Computed values

- Al(CH2CHCH2)I* → AlI* + CH2CHCH2* on Al/Ni-terminated NiAl(110): RPBE//rev-vdW-DF2 (remark: the saddle has no imaginary mode on a rigid slab) activation energy (Ea) relative to the adsorbed reactant state 0.61 eV
- [Co(S2O3)(H2O)5] in water, octahedral, quartet, ligand bound by 1 S; ligand, in any protonation state: thiosulfate: ωB97M-V/SMD//B3LYP-D4 with no outer waters HOMO energy -8.695 eV, LUMO energy (may be a diffuse state) 0.488 eV, continuum solvation free energy ΔG_solv -305.4 kJ mol⁻¹, electric dipole moment 27.73 D
- RuAl intermetallic (space group Pm-3m), under [100] uniaxial compressive stress: r2SCAN meta-GGA stored elastic energy at 0.8% strain in compression 0.7 meV per atom, stored elastic energy at 2% strain in compression 4.2 meV per atom, stored elastic energy at 4% strain in compression 17.7 meV per atom, stored elastic energy at 6% strain in compression 42.6 meV per atom, stored elastic energy at 8% strain in compression 81.4 meV per atom, stored elastic energy at 10% strain in compression 137.1 meV per atom
- perovskite (SrTiO3)_8 containing 4 substitutional Ca at Sr positions, single SQS, (110) film under 0% biaxial strain, space group Pm, pseudocubic axes a ≤ b: PBEsol on r2SCAN+rVV10 geometries (remark: this method missed its lab check; for one orientation of the dopants) clamped-ion permittivity ε∞,a 6.09, clamped-ion permittivity along the b axis 5.58, high-frequency relative permittivity parallel to the c axis 6.09
- gas-phase reaction SiEt4 + NH3 → SiEt3(NH2) + C2H6: CCSD(T)//PBE0-D3(BJ) (remark: not checked against measurements; the barrier from the reactants' complex may be much higher) single-step enthalpy barrier at 298 K from separated reactants 227.5 kJ mol⁻¹
- single Ru atom on free-standing monolayer 1H-TaS2 with one S of the top layer substituted by O, at its energetically most favourable site: rev-vdW-DF2 atomic moment of ruthenium by Hirshfeld analysis 0.00 μ_B, spin moment of the whole cell (N↑ − N↓) 0 μ_B
- gaseous CF3OCH3, name: methyl trifluoromethyl ether: PBE0-D3(BJ)//ωB97X-D3(BJ) ionisation energy (vertical) 12.04 eV, adiabatic IE 11.18 eV
- cluster of 5 Ni atoms on the bare monoclinic HfO2(-111) surface, most stable cluster geometry obtained, surface reaction not included: rev-vdW-DF2 (remark: the same calculation in r2SCAN+rVV10 missed its lab check) formation energy per atom relative to the bulk metal 1.44 eV, energy to split into supported clusters of 3 and 2 atoms 2.26 eV
- gas-phase protolysis Ru(C2H5)Cp(CO)2 + H2O2 → Ru(OOH)Cp(CO)2 + C2H6: ωB97X-D3(BJ) newly formed Ru–O bond distance in product 1 2.02 Å, Mayer bond order (MBO) of the newly formed Ru–O bond in the first product 0.81, net atomic charge of Ru in the first product by Hirshfeld partitioning 0.37 e, r_H–C (new bond in product 2) 1.10 Å, H–C Mayer bond order in the second product (new bond) 0.98
- gaseous SiH(NMe2)2, name: bis(dimethylamido)hydridosilicon: binary-encounter-Bethe (BEB) theory on Hartree-Fock orbitals with an ωB97M-V threshold (remark: not checked against measurements) electron-impact total ionization cross section (TICS) at 8 eV 0.280 Å², electron-impact total ionization cross section (TICS) at 10 eV 0.735 Å², electron-impact total ionization cross section (TICS) at 12 eV 1.50 Å², electron-impact total ionization cross section (TICS) at 15 eV 2.98 Å², electron-impact total ionization cross section (TICS) at 20 eV 6.91 Å², electron-impact total ionization cross section (TICS) at 30 eV 12.9 Å²
- monoclinic ZrO2 (space group P2_1/c), La_Zr, charge +2, spin 3/2, about C1 symmetry, nucleus: La with 7 O at 2.35 to 2.42 Å, part of the defect, 4.33 Å from the atom with the most spin: PBEsol on HSE06 geometries (remark: a lower, rearranged state exists; the isotropic part lacks core polarization) A_iso(¹³⁹La) 53.2 MHz, anisotropic ¹³⁹La hyperfine coupling constant b (A∥ = a + 2b) -10.3 MHz
- amorphous InGaZnO4, In atom (with a share of the trapped electrons; neighbours O at 2.10, 2.18 and 2.29 Å; nearest metal Ga at 2.64 Å; 1.36 Å from the defect) at an O vacancy (charge 0; the missing O was bonded to 1 In, 1 Ga and 1 Zn; nearest metals In at 1.4 Å, Ga at 1.6 Å, Zn at 2.3 Å, Zn at 2.8 Å and Zn at 3.0 Å): HSE06 ΔSCF on r2SCAN geometries (remark: not checked against measurements; a learned potential made the glass) indium 3d core-level binding energy minus its mean value in the film without defects 0.12 eV
- bare Mo(110) surface, reaction C4H9S* → C4H9* + S* at a full inhibitor layer of butanethiol (bound by BuSH → C4H9S* + ½ H2; 5.9 per nm²), slab cell with a surface area of 1.54 nm²: transition-state theory on r2SCAN+rVV10 (remark: this method missed its lab check on layers' densities and losses; a structure isn't fully relaxed) Arrhenius activation energy for the forward reaction (250 °C) 0.85 eV, common logarithm of the preexponential factor (in s⁻¹) of the forward rate constant at 250 °C 13.2, log10 of the forward rate constant in s⁻¹ at 250 °C 5.0, log10 of the site-normalized forward reaction rate in s⁻¹ at 250 °C, treating the reaction as irreversible 5.0
- two-atom system of uncharged Lu and Os in free space, minimum-energy electronic state among those found: scalar-relativistic r2SCAN energy spacing of the two most stable electronic configurations identified at an interatomic distance of 0.45 Å 0.43 eV, energy spacing of the two most stable electronic configurations identified at an interatomic distance of 0.5 Å 0.66 eV, energy spacing of the two most stable electronic configurations identified at an interatomic distance of 0.6 Å 0.20 eV, energy spacing of the two most stable electronic configurations identified at an interatomic distance of 0.7 Å 0.41 eV, energy spacing of the two most stable electronic configurations identified at an interatomic distance of 0.8 Å 0.84 eV, energy spacing of the two most stable electronic configurations identified at an interatomic distance of 1.8 Å 0.19 eV
- Si (space group Fd-3m), ordered alloy with Ge on 1 of 2 Si sites, neutral SiGe cell of symmetry F-43m, in shear on (111) along [11-2], other stresses relaxed: r2SCAN meta-GGA (remark: on a k-mesh that may miss the band edges) calculated Eg at a shear strain of 17.5% (highest filled to lowest empty state, 0 if the solute contributes carriers) 0.00 eV, calculated Eg at a shear strain of 21% (highest filled to lowest empty state, 0 if the solute contributes carriers) 0.00 eV, calculated Eg at a shear strain of 24.5% (highest filled to lowest empty state, 0 if the solute contributes carriers) 0.00 eV, calculated Eg at a shear strain of 28% (highest filled to lowest empty state, 0 if the solute contributes carriers) 0.00 eV, calculated Eg at a shear strain of 31.5% (highest filled to lowest empty state, 0 if the solute contributes carriers) 0.00 eV, calculated Eg at a shear strain of 35% (highest filled to lowest empty state, 0 if the solute contributes carriers) 0.00 eV
- O-transfer step from adsorbed HCOO to the Ru(10-11) surface, HCOO* → HCO* + O*: harmonic transition-state theory on rev-vdW-DF2 (remark: this method missed its lab check on barriers) log10(k1/s⁻¹), forward step, T = 200 °C 5.0, log10(k1/s⁻¹), forward step, T = 300 °C 6.3, log10(k1/s⁻¹), forward step, T = 400 °C 7.2, log10 of the site-normalized backward rate constant in s⁻¹ at unit coverages, 300 °C 0.4
- gaseous Ti(C6H6)2: ωB97M-V//PBE0-D3(BJ) spin multiplicity of the ground state 1
- WOCl4 (space group I4): optB88-vdW//rev-vdW-DF2 (remark: has imaginary modes; on a k-mesh that can miss the band edges) calculated bandgap 1.8 eV
- Ta(NMe2)5 adsorbed on bare TiN(100), not dissociated, surface concentration 0.86E14 cm-2: vdW-DF2 length of the shortest adsorbate-to-surface Ta-N bond 2.28 Å
- amorphous 2:1:3 indium-gallium-zinc oxide, O atom (bonded to 2 In and 1 Ga at 1.87 to 2.15 Å), sample 1, generated by quenching, no defect introduced: LAK on r2SCAN geometries (remark: such values missed their lab check; a learned potential made the glass) electric quadrupole coupling constant C_Q of the O-17 nucleus 4.02 MHz
- gas-phase reaction AlH2(OMe) → AlH3 + HCHO: ωB97M-V//PBE0-D3(BJ) (remark: not checked against measurements; the saddle lies below the separated products) ΔH‡_298K for a single step 183.4 kJ mol⁻¹, single-step Gibbs free energy barrier at 298 K and 1 bar 184 kJ mol⁻¹, single-step Gibbs free energy barrier at 500 K and 1 bar 185 kJ mol⁻¹, single-step Gibbs free energy barrier at 700 K and 1 bar 185 kJ mol⁻¹
- Ti (space group P6_3/mmc), substitutional Ge solute on the Ti site at the (0001) deformation fault (I2): r2SCAN meta-GGA (remark: this method missed its lab check; this method probably overstates the magnetism) Δγ per 1% of sites (dilute random solution estimate) -25.4 mJ/m²
- gas-phase reaction AuCl(OH2) → AuCl + H2O: ωB97M(2)//PBE0-D3(BJ) (remark: this method missed its lab check) bond dissociation enthalpy at 298 K 116.0 kJ mol⁻¹
- pair of bare Co(0001) and, as its reference, amorphous SiO2 with 4.1 OH/nm², initial uptake of (cyclopentadienyl)tris(dimethylamido)hafnium with no inhibitor, precursor pressure at the surface 10 Pa: transition-state theory on rev-vdW-DF2//r2SCAN+rVV10 (no better than guessing on published processes) (remark: this method missed its lab check on sticking probabilities; first steps on ideal surfaces, not a film's selectivity; one patch of a glass that a learned potential made; the slab has a lower form; this approach missed its lab check on selectivity; uptake on Co(0001) may be too high) decadic logarithm of the uptake rate ratio r(Co(0001))/r(SiO2) at 150 °C 0.0, decadic logarithm of the uptake rate ratio r(Co(0001))/r(SiO2) at 250 °C 0.0, decadic logarithm of the uptake rate ratio r(Co(0001))/r(SiO2) at 350 °C 0.0